{"compound": "F-passivated 2×1 Si(100) surface with each dimer atom capped by a single F", "system": "one impact of a neutral 25 eV Xe atom, incident along the normal, aimed at a point 0.1 Å from the highest Si atom, on a line that passes 0.59 Å from F 1.5 Å above the top and 0.10 Å from Si at the top, slab at 0 K", "method": "PBEsol on r2SCAN geometries", "remark": "not checked against measurements; one trajectory, not a mean", "lasting energy change (of the relaxed slab and whatever left it, at rest, over the untouched slab and the free projectile) [eV]": 5.84}